{"compound": "YScIn₂N₄", "space_group": "R3̄m", "system": "-3% axial strain in the [112̄0] direction", "method": "r2SCAN", "average Poisson strain [%]": 0.798}